DFT results

Si(100)-(2×1), with one H on each dimer atom, reaction Mo(CO)6 → Mo(CO)5* + CO, 1.18 nm² cell; r2SCAN+rVV10 (remark: not checked against measurements); final-state energy with products adsorbed, relative to reactants at infinite separation 0.36 eV; net reaction energy with reactants and products at infinite separation 0.56 eV; product desorption energy 0.20 eV
B-substituted wurtzite AlN (16.7% cation-site substitution), (0001) film at +3% biaxial strain, one quasi-random Al40B8N48 cell, uniform polarization reversal through the layered hexagonal structure; r2SCAN+rVV10 (remark: not checked against measurements); barrier height for polarization switching 257.5 meV per formula unit; ΔE(reversed − initial), same dopant site occupancy 3.2 meV per formula unit
monoclinic P21/c phase of HfO₂ with 1.56% uncompensated vacancies on the O sublattice, clamped to the polar phase's (001) plane at +2% biaxial strain, in its own lowest orientation, Hf32O63 cell; HSE06 on r2SCAN+rVV10 geometries (remark: not checked against measurements); highest occupied level relative to that of the polar Pca2_1 film, aligned at the anions -0.12 eV; E_CBM − E_CBM(polar Pca21 film), aligned at the anions -0.07 eV
low-density amorphous InGaZnO₄ (4.75 g/cm³), Zn atom (neighbours O at 1.94, 1.96, 2.00 and 2.21 Å; nearest metal Ga at 3.08 Å; 2.61 Å from the defect) at interstitial H (charge +1; as a hydroxyl; nearest metals Zn at 2.6 Å, In at 2.6 Å, In at 2.7 Å, Ga at 3.3 Å and Ga at 3.6 Å); r2SCAN (remark: such values missed their lab check; a learned potential made the glass; includes a lasting rearrangement of the glass; the sign means little, as η is near 1); ⁶⁷Zn NMR quadrupolar coupling parameter C_Q -14.4 MHz; quadrupolar asymmetry 0.99
vacancy-compensated Co-doped Pca2₁ Hf₀.₅Zr₀.₅O₂, Co on 6.25% of cation sites and vacancies on 3.12% of O sites, stress-free, one quasi-random Hf15Zr15Co2O62 cell, single domain, axis 1 the long one and 3 along the polarization as counted from fluorite; PBEsol (remark: not checked against measurements; the gap is narrow, which makes responses unsure); e33 -0.90 C/m²; e31 -0.78 C/m²; e32 -1.19 C/m²; e15 0.01 C/m²; e24 0.67 C/m²
hexagonal Ru [#194], Mg at an Ru lattice site, (0001)⟨11-20⟩ edge dislocation,, Burgers vector 1/3⟨11-20⟩, line along ⟨1-100⟩, glide plane (0001), one defect per 9.3 Å of line; PBEsol (remark: the same calculation in r2SCAN missed its lab check in other metals); binding energy to the dislocation (positive = attractive) 1.70 eV
aqueous conversion of [CoCl6]³⁻ (octahedral, singlet) to [CoCl6]³⁻ (octahedral, quintet); ωB97M-V/SMD//B3LYP-D4 with 12 explicit outer waters and a learned potential's vibrations (remark: not checked against measurements; unsure by about 10 kJ/mol; a closed shell was kept, though an open one is lower; a species often fell apart among outer waters); Gibbs energy change under standard-state conditions at 25 °C 44.0 kJ/mol
tetragonal (P42/nmc) ZrO2 with Si on 6.25% of the cation sites, clamped to the polar phase's (001) plane at -2% biaxial strain, in its own lowest orientation, one quasi-random Zr30Si2O64 cell; PBEsol (remark: the same calculation in r2SCAN+rVV10 missed its lab check); tr(ε^S)/3 (static, relative) 36.5; clamped static out-of-plane κ for a fourfold axis lying in the film plane 45.2; smallest principal value of εr^S (static) 20.8; intermediate principal clamped static permittivity ε^S 41.3; highest principal static k value at fixed strain 47.4
In in place of one Mo atom 4.1 Å below the Si-terminated Mo3Si(110) surface; r2SCAN+rVV10 on rescaled rev-vdW-DF2 geometries (remark: the same calculation in rev-vdW-DF2 missed its lab check on pure metals); ΔE_sub (In from InH₃(g) − 3/2 H₂(g), Mo to Mo(s)) 0.82 eV
amorphous indium gallium zinc oxide with an atomic ratio of In:Ga:Zn = 4:1:1, O atom (bonded to 4 In; 2.74 Å from the defect) at an O vacancy holding one H (charge -1; as H on metal; the missing O was bonded to 3 In and 1 Ga; nearest metals In at 1.6 Å, In at 1.7 Å, In at 2.5 Å, In at 3.3 Å and In at 3.4 Å); HSE06 on r2SCAN geometries (remark: such values missed their lab check; a learned potential made the glass; it may ionize in a larger cell; metals trap two of the electrons, and in HSE06 such forms are almost never as stable as charge +1); ¹⁷O quadrupole coupling constant (C_Q) -3.15 MHz
amorphous Si₃N₄ with 4.3×10¹⁴ cm⁻² NH₂ and 4.3×10¹⁴ cm⁻² NH, reaction N-H* + Ru(acac)3 → N-Ru(acac)2* + Hacac (Ru(acac)3 = tris(acetylacetonato)ruthenium) at a full inhibitor layer of acetic acid (bound by AcOH + NH2* → C2H3O2* + NH3; 4.3 per nm²), 1.16 nm² cell, gas at 10 Pa; transition-state theory on HSE06-D3(BJ)//r2SCAN+rVV10 (remark: not checked against measurements; crowded by its periodic images; from a constrained structure, not a true saddle; its edge-sharing tetrahedra may be unusually reactive; one patch of a glass that a learned potential made; the final products' energy is unknown; the slab has a lower form; with estimated vibrations); log10 of the net rate per site in s⁻¹ at 150 °C, ignoring competing reactions -43.3; log10 of the net rate per site in s⁻¹ at 250 °C, ignoring competing reactions -35.7; log10 of the net rate per site in s⁻¹ at 350 °C, ignoring competing reactions -30.6
zinc-blende SiGe [#216], oxygen–hydrogen complex (Oᵢ–Hᵢ), an ordered alloy, charge -1, Cs symmetry, local vibrational mode: the highest of 8, mainly a stretch of Si-H; RPBE at r2SCAN's lattice (remark: rough, as the stretch pulls hard on its neighbours); harmonic mode frequency ω (64-site supercell, Brillouin zone sampled at one point) 1441 1/cm
gas-phase dissociation AlMeI → AlMe + I; ωB97M-V//ωB97X-D3(BJ) (remark: not checked against measurements); 0 K bond dissociation energy 1.97 eV
alpha-Al₂O₃ [#167], vacancy–carbon complex (Va_Al–C_Al), charge 0, spin 1, about C1 symmetry, nucleus: O with 4 Al at 1.85 to 2.07 Å, 2.45 Å from the atom with the most spin; r2SCAN on HSE06 geometries (remark: the ground state is unsure; the sign means little, as η is near 1); quadrupolar coupling constant χ of oxygen-17 0.74 MHz
gaseous Ga(NEt2)2⁺, cation of: bis(diethylamido)gallium; ωB97M-V//ωB97X-D3(BJ); spin multiplicity of the lowest electronic state 1
cubic Rh [#225], step edge parallel to [010] between (100) terraces, unreconstructed, one layer high; PBEsol (remark: the same calculation in r2SCAN+rVV10 missed its lab check); ratio of this step's formation energy per unit length to that of the step along [011] 1.45; line energy of an isolated step (extrapolated from terraces 5.7 to 13.2 Å wide) 123.3 meV/Å
Ga₂O₃ in the amorphous state, Ga atom (neighbours O at 1.89, 1.92 and 2.01 Å; nearest metal Ga at 2.89 Å; 1.85 Å from the defect) with the most spin in its sphere at an O vacancy (charge +1; the missing O was bonded to 2 Ga; nearest metals Ga at 1.9 Å, Ga at 2.9 Å, Ga at 3.1 Å, Ga at 3.4 Å and Ga at 3.5 Å); r2SCAN (remark: not checked against measurements; a learned potential made the glass; this method's Ga and In couplings were 30 to 70% too small in two measured radicals; the isotropic part lacks core polarization; this form is never the stable one in HSE06); ⁶⁹Ga isotropic hyperfine coupling constant 4749 MHz; ⁶⁹Ga hyperfine tensor principal component with the smallest absolute value 4667 MHz; intermediate-magnitude ⁶⁹Ga A-tensor principal component 4669 MHz; ⁶⁹Ga HFC tensor principal value of greatest magnitude 4911 MHz
tetragonal Hf₀.₅Zr₀.₅O₂:La,Nb (P42/nmc, 12.5% La and 12.5% Nb relative to all cations), stress-free, one quasi-random Hf12Zr12La4Nb4O64 cell; HSE06 on r2SCAN+rVV10 geometries (remark: the same calculation in r2SCAN+rVV10 missed its lab check); energy referenced to the polar Pca21 structure -41.8 meV per formula unit
3R-InSe, hydrogen-for-selenium substitution (H_Se), on the 3a site with 3 In neighbours at a mean 2.65 Å, with the pure elements as reservoirs; r2SCAN+rVV10 with HSE06 band edges (remark: not checked against measurements); defect formation energy at mid-gap 2.91 eV; ground-state defect charge for EF − EV = Eg/2 1 e
NHNH adsorbed on the W (110) facet; rev-vdW-DF2; ΔE_ZPE,ads 0.06 eV; net Bader charge of the adsorbate -1.02 e; work-function difference between the surface with and without the adsorbate, one adsorbate per 1.14 nm² -0.60 eV; harmonic ν_max of the adsorbate 3351 1/cm
PtSi(011) surface step from Pt(CH₂CHCH₂)₂* + H* to Pt(CH₂CHCH₂)* + CH₃CHCH₂* (terminating layer Si, crystal axes b < a < c); harmonic transition-state theory on RPBE//rev-vdW-DF2 (remark: the saddle is only one stage's, and another may be higher; DFT didn't follow the whole path); log10 of the forward rate constant in s⁻¹ at 200 °C, per site at unit coverages -6.9; log10 of the forward rate constant in s⁻¹ at 300 °C, per site at unit coverages -3.5; log10 of the forward rate constant in s⁻¹ at 400 °C, per site at unit coverages -1.0; log10 of the backward rate constant in site⁻¹ s⁻¹ at 300 °C and unit coverages -4.4
cleavage of the Si–O bond by aqueous OH⁻ in the SiF₃-OSiH₃ cluster model of SiO₂, 3 further explicit waters, etchant at 1 mol/L, associative path; DLPNO-CCSD(T)/CBS//B3LYP-D4 plus ωB97M-V/SMD solvation (remark: this method missed its lab check); complexation free energy at 25 °C (reactant complex minus separated reactants) 36.1 kJ/mol; Gibbs free energy of the first intermediate (adduct) relative to the separated reactants at 25 °C -70.8 kJ/mol; Gibbs energy at 25 °C of the second transition state, where the silicon–oxygen bond forms, referenced to infinitely separated reactants -42.8 kJ/mol; free energy of intermediate 2 (an adduct) with respect to the isolated reactants at 25 °C -38.2 kJ/mol; ΔG‡ of TS3 (step with 2 H transfers) with respect to the separated reactants at 25 °C 7.3 kJ/mol; Int3 adduct free energy vs. free reactants (25 °C) -16.8 kJ/mol
gas-phase reaction GeH3(iBu) → GeH4 + Me2C=CH2; ωB97M(2)//PBE0-D3(BJ) (remark: not checked against measurements); ΔH_rxn at 298 K 92.0 kJ/mol
O-site F in amorphous In-Zn mixed oxide ([In]:[Zn] = 2:1), at an O site originally bonded to In at 2.09 Å, In at 2.22 Å, In at 2.25 Å, Zn at 2.47 Å; DD-PBE0 (remark: a learned potential made the glass; not checked against measurements; one site in one model; includes a lasting rearrangement of the glass); O vacancy filling energy relative to ½F₂ (q = 0 empty, q = +1 filled, EF at the CBM, negative if exothermic) -4.13 eV; O vacancy filling energy relative to ½F₂ (q = +2 empty, q = +1 filled, EF at the CBM, negative if exothermic) -3.19 eV
bare monoclinic HfO2(-111), band of the antisymmetric C-H stretch of CH3 bonded to N (the lower in wavenumber of 2 such; one mode per cell) at the reacting site after the step SiMe3(NMe2) → SiMe3* + NMe2*, 1.3 nm² cell; PBEsol (remark: not checked against measurements; the product may have lower forms); surface-normal component of the infrared intensity per cell 11 km/mol
Ti(N(CH3)2)3Cp adsorbed on Si-terminated C54-TiSi2(111); detailed balance with unit sticking on rev-vdW-DF2 (remark: this method missed its lab check on binding energies); log10(k_des/s⁻¹) at 200 °C 8.3; log10(k_des/s⁻¹) at 300 °C 10.3; log10(k_des/s⁻¹) at 400 °C 11.7
bare, unpassivated (110) RuAl, Cl atom (bonded to Zr, and to Ru of the surface; one of 4 alike) of intact adsorbed ZrCl4, coverage 1.00 per nm²; r2SCAN on r2SCAN+rVV10 geometries; ground-state Bader charge of Cl -0.62 e; Cl Bader charge (core-hole state, incl. hole charge) -0.04 e; increase in the adsorbate's Bader electron population with the core hole (an overestimate of the charge transfer) 0.59; full span of initial-state Cl 2p3/2 XPS shifts within the set of like atoms (highest − lowest) 0.16 eV
amorphous In-Ga-Zn oxide (In:Ga:Zn = 1:1:2), O atom (bonded to 1 Ga and 2 Zn; 3.55 Å from the defect) at an O vacancy holding one H (charge -1; as H on metal; the missing O was bonded to 1 In and 2 Zn; nearest metals Zn at 1.6 Å, Zn at 1.9 Å, In at 2.0 Å, Zn at 3.0 Å and Zn at 3.1 Å); r2SCAN (remark: not checked against measurements; a learned potential made the glass; it may ionize in a larger cell; metals trap two of the electrons, and in HSE06 such forms are almost never as stable as charge +1; without the cell's charged background, about 0.2 eV higher per unit of positive charge; with the core hole its sign may differ); initial-state O 1s binding energy relative to the average for oxygen in the defect-free film -0.22 eV; initial-state O 1s core-level binding energy shift relative to the same atom in the defect-free structure -0.19 eV
cubic InAs [#216], Se substituting for As at the (111) coherent twin boundary, a rotation twin, charge +1; r2SCAN; selenium Bader net charge at the nearest site to the fault plane -0.88 e; nearest-neighbor distance of Se on the site nearest the fault plane 2.761 Å; Q_Bader(Se), far from the fault -0.88 e; dNN(Se) far from the fault 2.762 Å
an extra Mo atom in organosilicate glass (SiCOH) with one methyl group to each Si, charge +1, Fermi level at mid-gap, mean over cells' lowest sites; HSE06 on r2SCAN geometries (remark: not checked against measurements; the glass is a bond-switching model); solution energy relative to a free Mo atom -0.90 eV
one Y atom on free-standing monolayer 1H-MoS2 with a vacancy of one Mo and three of its S neighbours (cut from the upper face), at the transition state for passing through; r2SCAN+rVV10; h above the central plane of the sheet 0.41 Å; QTAIM charge of Y 1.73 e; Hirshfeld moment on Y 0.33 Bohr magnetons; net spin moment 3 Bohr magnetons; shortest Y-S distance 2.51 Å; shortest Y-Mo distance 3.16 Å
pair of neutral V and Sb atoms in vacuum, lowest electronic state found, spin-unrestricted; scalar-relativistic r2SCAN; expectation value of S² at a separation of 2 Å 2.40; expectation value of S² at a separation of 2.2 Å 2.85; expectation value of S² at a separation of 2.4 Å 3.27